Within PET-OMat-S (machine-learned potential), L12 GaPt₃ (space group Pm3̄m, No. 221) (+0.75% uniaxial strain along [111]) is found to have a strain energy per atom of 0.614 meV per atom and a uniaxial tensile stress (negative in compression) of 1.684 GPa.